First-principles data

[r²SCAN] hafnium dioxide (HfO2) (Pca21, no. 29), migration of the Cu interstitial, path: the lowest for long-range travel along one line, charge +1 (remark: not checked against measurements): lowest principal value of the saddle's elastic dipole less the ground state's orientation average (positive if it expands the crystal) = -3.9 eV, middle principal value of the saddle's elastic dipole less the ground state's orientation average (positive if it expands the crystal) = 1.6 eV, highest principal value of the saddle's elastic dipole less the ground state's orientation average (positive if it expands the crystal) = 15.2 eV
[HSE] 4H-carborundum, migration of the H interstitial, path: the lowest for long-range travel within one plane, charge -1 (remark: a rival form or path lies close; not checked against measurements): lowest principal value of the saddle's elastic dipole less the ground state's orientation average (positive if it expands the crystal) = 0.8 eV, middle principal value of the saddle's elastic dipole less the ground state's orientation average (positive if it expands the crystal) = 5.0 eV, highest principal value of the saddle's elastic dipole less the ground state's orientation average (positive if it expands the crystal) = 5.4 eV
[GGA-PBEsol] diamond-cubic germanium (Fd-3m, no. 227), migration of the Zr interstitial, path: the lowest for long-range travel, charge +2 (remark: the same calculation in r2SCAN missed its lab check): lowest principal value of the saddle's elastic dipole less the ground state's orientation average (positive if it expands the crystal) = 3.6 eV, middle principal value of the saddle's elastic dipole less the ground state's orientation average (positive if it expands the crystal) = 6.0 eV, highest principal value of the saddle's elastic dipole less the ground state's orientation average (positive if it expands the crystal) = 6.0 eV
[HSE] cubic diamond (carbon), migration of the vanadium interstitial, path: the lowest for long-range travel, charge 0 (remark: a rival form or path lies close; the same calculation in r2SCAN missed its lab check): lowest principal value of the saddle's elastic dipole less the ground state's orientation average (positive if it expands the crystal) = -43.4 eV, middle principal value of the saddle's elastic dipole less the ground state's orientation average (positive if it expands the crystal) = 24.1 eV, highest principal value of the saddle's elastic dipole less the ground state's orientation average (positive if it expands the crystal) = 24.1 eV